First-principles data

baddeleyite (zirconia), Y–F defect pair ($\mathrm{Y_{Zr}}$–$\mathrm{F_{O}}$), charge -1, spin 1/2, on the O site with 3 Zr at a mean 2.09 Å, about C1 symmetry, nucleus: Zr with 7 O at 2.06 to 2.25 Å, 3.4 Å from the atom with the most spin
functional: DD-PBE0 on HSE06 geometries
remark: hardly checked against measurements for such a metal; the orbital term is left out, and may be large; the isotropic part lacks core polarization
⁹¹Zr anisotropic hyperfine coupling constant b (A∥ = a + 2b): 1.25 MHz

HfZrO4 [Pc], W on Hf's site next to a vacancy of Zr, polar orthorhombic phase, Hf and Zr in alternate (001) planes, charge -3, spin 1/2, about C1 symmetry, nucleus: Zr with 7 O at 2.03 to 2.26 Å, 3.75 Å from the atom with the most spin
functional: PBEsol on HSE06 geometries
remark: hardly checked against measurements for such a metal; the isotropic part lacks core polarization
⁹¹Zr anisotropic hyperfine coupling constant b (A∥ = a + 2b): -1.04 MHz

zircon (ZrSiO$_{4}$), vacancy–N defect pair ($\mathrm{V_{O}}$–$\mathrm{N_{O}}$), charge +2, spin 1/2, about Cs symmetry, nucleus: Zr with 6 O at 2.01 to 2.22 Å and 1 N at 2.28 Å, 2.28 Å from the atom with the most spin
functional: DD-PBE0 on HSE06 geometries
remark: the isotropic part lacks core polarization
⁹¹Zr anisotropic hyperfine coupling constant b (A∥ = a + 2b): 0.73 MHz

alpha-quartz silica [P3$_{2}$21, trigonal], Zr–C defect pair ($\mathrm{Zr_{Si}}$–$\mathrm{C_{Si}}$), charge +1, spin 1/2, about C1 symmetry, nucleus: Zr with 4 O at 1.90 to 2.07 Å, part of the defect, 2.98 Å from the atom with the most spin
functional: r2SCAN on HSE06 geometries
remark: the isotropic part lacks core polarization; in a test radical the isotropic part was over 25% off the all-electron value
⁹¹Zr anisotropic hyperfine coupling constant b (A∥ = a + 2b): -0.07 MHz